First-principles data

1. (101)-oriented α-cristobalite SiO$_{2}$ with 4.9 single surface silanol groups per square nanometer, etch step (*CH2)Si(CH3)3 + HF(g) + NH3(g) → *CH3 + NH3(g) + SiF(CH3)3(g) (HF breaking the last Si-C back bond, with NH3 as the proton's relay), 1.63 nm² surface cell: r2SCAN+rVV10 (remark: the saddle covers only part of the step) Δμ$_{z}$ per cell (TS − initial surface, z pointing out of the surface) 0.00 e Å
2. amorphous AlN network, reaction Al-N + CH3OH → Al-OCH3 + H-N of one molecule with one Al-N bond, at one 1.9 Å bond picked for a low transition state, with the attacked Al bonded to 4 N, and the leaving N to 5 Al at angles of 85°, 96°, 104° and 133° to the bond: PBE0-D3(BJ) on r2SCAN+rVV10 geometries (remark: barely checked against measurements; a learned potential made the glass; other bonds change too; probably about 0.2 eV too low, to judge by coupled cluster on molecules; the search is unsure in glasses with a metal; includes the molecule's move from another atom, where it may react more easily; next to no barrier is left with zero-point energy; the attacked bond doesn't fully break) activation energy relative to the molecule's lowest-energy state next to the bond 0.02 eV
3. P diffusion along the coincidence interface of Rh(111) with Si-terminated 3C-SiC(111), periodic interface cell with 4:3 surface cells, 30° between the lattices, SiC strain 0.7% × 0.7%: r2SCAN (remark: this method missed its lab check; an idealized interface) migration energy of the P–vacancy pair on Rh sites along [$\bar{1}$01] 0.81 eV, migration energy of the P–vacancy pair on Rh sites along [1$\bar{2}$1] 0.81 eV, E$_{m}$(P_i) along [$\bar{1}$01], interstitial or interstitialcy 1.40 eV, E$_{m}$(P_i) along [1$\bar{2}$1], interstitial or interstitialcy 1.40 eV
4. 4H-carborundum, complex formed by a silicon vacancy defect and silicon-site aluminum, h and k Si sites, moment 1 μB for q = 0 and 2 μB for q = -1, metastable structure for q = 0: HSE06 (remark: the same atoms are lower as another defect; may be a broken-symmetry spin state; the spin is unsure; the pair isn't bound at some charges) (0/−) charge transition level above the VBM 0.61 eV, (0/−) charge transition level below the CBM 2.53 eV
5. reaction Ti(N(CH3)2)2Cl2* → Ti(N(CH3)2)2Cl* + Cl* on Al-terminated Al3Ti(110) precovered with 8.6 C per nm², surface cell area 1.4 nm²: harmonic transition-state theory on optB88-vdW//rev-vdW-DF2 (remark: the same calculation in rev-vdW-DF2 missed its lab check on clean surfaces' barriers; the surface itself rearranges; the layer rearranges into a higher form than its reference, and a lower one may exist; an adsorbed state may be short-lived; the layer rearranges into a lower form than its reference; the layer has a lower arrangement that the search missed; the barrier may be too high, as the path starts above the reactants' lowest state; counts from the reactant's rearranged layer; may include a further rebuilding of the surface; the barrier may be too low, as DFT didn't follow the whole path) log10 k$_{b}$ (s⁻¹ per site, unit coverages) at 300 °C 2.0
6. breaking of the Si–N bond by two molecules of aqueous HF in a Si(NH$_{2}$)(OH)$_{2}$-NHSiH$_{3}$ cluster representing silicon nitride, reactants plus 3 explicit H2O, preformed etchant complex conc. 1 M, associative mechanism: B3LYP-D4/C-PCM (remark: this method missed its lab check; probably overstates the barrier, as another protonated group would leave first; ωB97M-V's Si-N barriers are far below those from measured etch rates) free energy difference at 25 °C between the two points that fix the ωB97M-V barrier (upper minus lower) 20.6 kJ/mol
7. a-GaZnO (Ga:Zn = 1:2), Zn atom (bonded to 4 O; 2.48 Å from the defect) at interstitial H (charge +1; as a hydroxyl; nearest metals Zn at 2.5 Å, Ga at 2.5 Å, Zn at 2.6 Å, Zn at 2.9 Å and Zn at 3.1 Å): r2SCAN (remark: not checked against measurements; a learned potential made the glass; without the cell's charged background, about 0.2 eV higher per unit of positive charge; with the core hole its sign may differ) Zn 1s XPS binding energy shift (initial-state approximation) referenced to the mean of all Zn sites in the defect-free film 0.00 eV, initial-state Zn 1s core-level shift (CLS) from the same atom's binding energy in the pristine structure 0.65 eV
8. rutile TiO$_{2}$ with 2 La_Ti and 2 Li_i per 8-f.u. cell, lowest in energy of the configurations sampled, zero-stress P1 structure, undistorted rutile axes a ≤ b, monodomain at 0 K with strain held fixed: PBEsol (remark: the same calculation in r2SCAN+rVV10 missed its lab check; the rutile cell is partly reconstructed; undoped rutile TiO2 comes out much too soft) mean static dielectric constant ε$_{0}$ 21.8, static κ along the a axis 23.0, static relative permittivity along the b axis 22.1, total (ionic + electronic) dielectric constant in the c direction 20.2
9. Cu [Fm-3m], Ir-H pair (Ir on Cu's site and interstitial H), 108-site supercell, 3.20 Å apart, sharing 3 host neighbours, H beside 6 Cu: PBEsol on rescaled r2SCAN geometries (remark: not checked against measurements) pair binding energy (positive when binding is favorable) -0.062 eV
10. SiO2 on Si0.75Ge0.25(001) strained to Si, Si dangling bond (backed by two Si and one Ge, a centre of the Pb family) near the interface, 0.9 Å into the Si0.75Ge0.25 from interface 1, total charge 0, reaction: Si-H + H2S → Si-SH + H2: RPBE (remark: one path at one site in one model; the reactants have a lower arrangement; the products have a lower arrangement; not checked against measurements) reaction energy 0.04 eV
11. elemental ruthenium [P6$_{3}$/mmc], B-H interstitial pair, supercell of 96 sites, d(B–H) = 2.33 Å, 3 host neighbors in common, CN(B–Ru) = 6, CN(H–Ru) = 6: PBEsol on rescaled r2SCAN geometries (remark: not checked against measurements) pair binding energy (positive when binding is favorable) -0.074 eV
12. CoCl(ads) on (Co,Si)-terminated CoSi(100) with N(CH$_{3}$)$_{2}$(ads) already present at 3.4 nm⁻², surface cell area 1.17 nm²: rev-vdW-DF2 shortest Co–Si bond length between adsorbate and surface 2.17 Å, shortest bond from adsorbate Co to surface Co 2.52 Å, shortest Cl–Co bond length between adsorbate and surface 2.39 Å, length of the Co–Cl bond in the adsorbed state 2.19 Å
13. GaN(10$\bar{1}$0) (clean surface), C atom (bonded to O and Co) of intact adsorbed CoCp(CO)2, at a coverage of 1.01/nm²: r2SCAN on r2SCAN+rVV10 geometries (remark: less sure, as electrons probably drifted into a level that the hole pulls down) net Bader charge of the core-ionized carbon atom, core-hole charge included 0.22 e, adsorbate's uptake of Bader electrons in response to core ionisation (overstates the charge transfer) 0.39
14. a-In–Ga–Zn–O with cation ratio In:Ga:Zn = 1:3:6, O atom (bonded to 1 Ga and 3 Zn; 3.29 Å from the defect) at an O vacancy (charge +2; the missing O was bonded to 4 Zn; nearest metals Zn at 2.1 Å, Zn at 2.6 Å, Zn at 2.8 Å, Zn at 2.9 Å and Ga at 3.5 Å): LAK on r2SCAN geometries (remark: such values missed their lab check; a learned potential made the glass) NQCC C_Q for ¹⁷O 1.41 MHz
15. initially bare monoclinic HfO2(-111), then modified (added HCl: 10.7 per nm²), recoil ejection of HCl from the surface, kick along the outward normal to the group HCl as a whole, which has no covalent bonds to the surface and whose Cl lies 2.95 Å below the highest atom, 1.31 nm² cell at 0 K: r2SCAN (remark: not checked against measurements) energy required to fully detach neutral HCl without re-optimisation of either fragment 0.40 eV
16. the reaction cyclo[CCH2CH2CHCHCH2CH2CH]* → cyclo[CCH2CH2CHCHCH2CHCH]* + H* on Rh(100): harmonic transition-state theory on rev-vdW-DF2 (remark: this method missed its lab check on barriers) log10(k$_{f}$/s⁻¹) at 200 °C 12.9, log10(k$_{f}$/s⁻¹) at 300 °C 12.9, log10(k$_{f}$/s⁻¹) at 400 °C 12.9, log10 k$_{b}$ (s⁻¹ per site, unit coverages) at 300 °C 6.7
17. stepped Ir(100) surface with a single Mn adatom at a close-packed step: transition-state theory on PBEsol with r2SCAN+rVV10's prefactor (remark: the same calculation in r2SCAN+rVV10 missed its lab check on barriers) Γ$_{hop}$ per path on the terrace at 25 °C 0.050 s⁻¹, Γ$_{hop}$ per path on the terrace at 100 °C 30 s⁻¹, Γ$_{hop}$ per path on the terrace at 250 °C 46000 s⁻¹, Γ$_{hop}$ per path on the terrace at 400 °C 2.6e+06 s⁻¹
18. nitrogen on the oxygen site with added hydrogen near the interface of a-SiO$_{2}$ on a-InGaZnO$_{4}$, within non-crystalline InGaZnO$_{4}$, 6.5 Å from interface no. 1: HISS (remark: one site in one model; includes a wider rearrangement of the stack; its depth differs with its charge; not checked against measurements) energy released on binding a free H atom, with the defect in charge state +1 both before and after 3.58 eV
19. Y at a Σ = 7 (321)[$\bar{1}$11] symmetric tilt boundary in BCC Mo, Mo substitutional site, 2.0 Å off the boundary plane, 1 solute/0.93 nm²: r2SCAN (remark: this method missed its lab check) E$_{seg}$ vs. substitutional solute in bulk Mo (E$_{seg}$ < 0: segregation favored) -0.25 eV
20. clean (1$\bar{1}$02)-oriented α-Al$_{2}$O$_{3}$ surface, surface Al atom (bonded to 5 O, and to O of the adsorbate; 0.1 Å below the adsorbate-free surface's top heavy atom; one of 2 alike) beside intact adsorbed acetic acid, at a coverage of 0.82/nm²: PBEsol ΔSCF on r2SCAN+rVV10 geometries (remark: at best metastable, as a reacted form is lower) Al 2p3/2 core-level shift with respect to the substrate line 0.01 eV
21. a-InZnO (In:Zn = 1:2), O atom (neighbours Zn at 1.97 Å (which has 4 O), In at 2.07 Å (5 O), Zn at 2.10 Å (5 O), Zn at 2.41 Å (4 O); 2.37 Å from the defect) at an O vacancy (charge +2; the missing O was bonded to 2 In and 2 Zn; nearest metals Zn at 2.3 Å, Zn at 2.3 Å, In at 2.7 Å, In at 3.0 Å and Zn at 3.0 Å), broadened by 1 eV, energy scale aligned to the experimental peak of ZnO: LAK with a full core hole on r2SCAN geometries (remark: such values missed their lab check; a learned potential made the glass) oxygen K-edge XAS onset (0.25 Mb cross-section threshold) 531.16 eV, absorption-weighted mean photon energy ⟨E⟩ at the O K edge from 528 to 548 eV 538.18 eV, E$_{peak}$ (O K-edge XAS, peak 1 of 4) 532.9 eV, position of the 2nd of 4 oxygen K-edge absorption peaks 537.9 eV, O K-edge XAS peak energy E$_{peak}$ (3rd of 4) 541.2 eV, energy of the 4th of 4 peaks in the oxygen K-edge X-ray absorption spectrum 545.8 eV
22. the reaction Cu(hfac)(cod)* → Cu(hfac)* + cod* on Al-terminated θ-CuAl2(001) precovered with 1.6 CH3CH(CH2)CH3 per nm², 1.83 nm² cell, cod: 1,5-cyclooctadiene, hfac: hexafluoroacetylacetonate: harmonic transition-state theory on RPBE//rev-vdW-DF2 (remark: the layer has a lower arrangement that the search missed; the saddle has no imaginary mode on a rigid slab; the surface itself rearranges; the layer rearranges into a lower form than its reference; may be too fast, as any rise to the separated fragments isn't counted; further bonds break past the saddle) log10 of the reactive sticking probability at 300 °C, assuming no blocking by the layer -9.5
23. IrAl [Pm-3m], randomly placed F atoms on Ir sites, 11.8 per 100 lattice sites, or 24% of the Ir sites, atoms at rest, averaged over directions: LDA + Kubo-Greenwood on PBEsol geometries (remark: spin-orbit coupling, which is left out, would probably raise it; the lattice partly rebuilt itself on relaxing; not fully relaxed) residual resistivity ρ$_{0}$ 175 micro-ohm cm, residual resistivity per unit defect concentration 15 μΩ cm per % of sites
24. a-InGaO (In:Ga = 1:5), O atom (bonded to 3 Ga at 1.85 to 1.87 Å), quenched, defect-free, sample ID 4: LAK on r2SCAN geometries (remark: such values missed their lab check; a learned potential made the glass) NQCC C_Q for ¹⁷O 4.63 MHz
25. InF$_{3}$···SiF$_{2}$ reactant complex on the gas-phase insertion pathway to In(SiF$_{3}$)F$_{2}$, calculated as a singlet: ωB97X-D3(BJ) d(In–F) for the bond broken by the reaction 2.11 Å, MBO of the In–F bond that breaks in the reaction 0.37, In–Si distance (bond formed in the reaction) 3.10 Å, In-Si MBO (bond formed on reaction) 0.08, Si–F distance (bond formed in the reaction) 1.83 Å, Si-F MBO (bond formed on reaction) 0.61
26. lead zirconate titanate 50/50 [R3m], titanium-site germanium: DD-RSH-CAM (remark: this charge state isn't settled) off-center distance of the Ge dopant, charge state +2 0.19 Å
27. amorphous In-Ga oxide (In:Ga = 1:2), O atom (neighbours Ga at 1.82 Å (which has 4 O), Ga at 1.84 Å (4 O); 3.78 Å from the defect) at an O vacancy (charge 0; the missing O was bonded to 2 In and 1 Ga; nearest metals In at 1.6 Å, Ga at 1.8 Å, In at 2.7 Å, Ga at 3.0 Å and Ga at 3.3 Å): r2SCAN ΔSCF (remark: not checked against measurements; a learned potential made the glass) O 1s core-level shift (CLS) from the mean O binding energy in the pristine film -0.22 eV
28. tetragonal SrTiO3 [I4/mcm], Ag on Ti's site, charge 0, spin 1/2, about C1 symmetry, nucleus: O with 1 Ti at 1.85 Å, 1 Ag at 2.11 Å and 2 Sr at 2.58 to 2.64 Å, 2.11 Å from the atom with the most spin: HSE06 (remark: this charge is never the stable one; some of the distortion may be the host's own) integrated p spin density inside the atomic PAW sphere 0.165 electrons
29. a-InGaZnO$_{4}$ (6.9 OH/nm²), band of the bend of OH bonded to Ga and In (the highest in wavenumber of 4 such; one mode per cell) at the reacting site after the step O-H* + WF6 → O-WF5* + HF, cell area 1.2 nm²: r2SCAN+rVV10 (remark: not checked against measurements; one small patch, and a learned potential made the glass; the product may have lower forms) IR intensity per cell with the field normal to the surface 5.3 km/mol
30. TS of the protolysis Ti(CH$_{3}$O)$_{2}$Cl$_{2}$(g) + CH$_{3}$OH(g) → Ti(CH$_{3}$O)$_{3}$Cl(g) + HCl(g), along the singlet reaction coordinate: ωB97X-D3(BJ) modulus of the imaginary frequency ω‡ 547 cm^-1, Hirshfeld partial charge summed over the first reactant's atoms -0.08 e
31. bare Pt(111), ordered monolayer of the sulfonic acid C6H6O3S (R-SO3H → RSO3* + ½ H2, R = phenyl), 3.75 molecules per nm², 1 per cell: rev-vdW-DF2 (remark: includes a rearrangement of the surface) average number of bonds formed with the substrate 3 per molecule, average O–Pt bond length (molecule–surface) 2.30 Å
32. rhenium [P6$_{3}$/mmc], bound vacancy–fluorine pair, vacancies in thermal equilibrium, HF and H$_{2}$ partial pressures of 1 bar each, neglecting compound formation: r2SCAN (remark: not checked against measurements) log10 of the fluorine solubility (atoms per host atom) at 100 °C -61.4, log10 of the fluorine solubility (atoms per host atom) at 400 °C -36.0, log10 of the fluorine solubility (atoms per host atom) at 800 °C -24.1